HISS run on ordered Pd₃Se₀.₅S₀.₅ [C2/m], 2 + 2 superlattice finished: V/N = 16 Å^3/atom
EAM (force field) run on Ti₄Ag [I4/mmm] finished: V/N = 18 Å^3/atom
GGA-PBEsol run on Mo2RhCo [I4/mmm] finished: V/N = 13 Å^3/atom
GGA-PBEsol run on HfNiAuSi₂ [I4̄m2] finished: V/N = 15 Å^3/atom
GGA-PBEsol run on InIr5 [P-3m1] finished: V/N = 15 Å^3/atom
PET-MAD-S 1.6 (machine-learned potential) run on TiVB₂ [Pmc2₁], 2 + 2 superlattice finished: V/N = 10 Å^3/atom
MACE-MPA-0 (machine-learned potential) run on Mg₂NiAl [P6₃/mmc] finished: V/N = 17 Å^3/atom
r²SCAN run on Pt3PdCoNiGe6 [Pm] finished: V/N = 15 Å^3/atom
r²SCAN run on Lu₄Sb₂BiAs [R3̄m], 2 + 2 superlattice finished: V/N = 27 Å^3/atom
AM05 run on HfRuGe [P6̄m2] finished: V/N = 16 Å^3/atom
r²SCAN run on PtAg₃ [Pm3̄m] finished: V/N = 17 Å^3/atom
r2SCAN+rVV10 run on HfTaTeSSe2 [Pm], 2 + 2 superlattice finished: V/N = 24 Å^3/atom